compound, system, functional, remark, relative energy with respect to the wurtzite film [meV per formula unit]
"magnesium and zirconium co-doped AlN, hexagonal BN-like polymorph with planarity enforced, 8.33% and 8.33% of cation sites respectively", "pinned to the wurtzite polymorph's (0001) surface mesh, biaxial in-plane strain of -3%, cation disorder from a single Al40Mg4Zr4N48 SQS", r2SCAN meta-GGA, not checked against measurements, 555.2
planar-constrained hexagonal h-ZnO with 25% of the cations replaced by Be, "pinned to the wurtzite polymorph's (0001) surface mesh, biaxial in-plane strain of 0%, cation disorder from a single Zn36Be12O48 SQS", r2SCAN+rVV10, not checked against measurements, 235.4
"Si-doped layered hexagonal Al0.75Sc0.25N with charge-compensating cation vacancies (Si on 6.25%, vacancies on 2.08% of cation sites), layers held flat", "pinned to the wurtzite polymorph's (0001) surface mesh, biaxial in-plane strain of -2%, cation disorder from a single Al32Sc12Si3N48 SQS", r2SCAN+rVV10, not checked against measurements, 418.3
"zinc and hafnium co-doped GaN, hexagonal BN-like polymorph with planarity enforced, 8.33% and 8.33% of cation sites respectively", "pinned to the wurtzite polymorph's (0001) surface mesh, biaxial in-plane strain of +2%, cation disorder from a single Ga40Zn4Hf4N48 SQS", r2SCAN meta-GGA, not checked against measurements, 361.7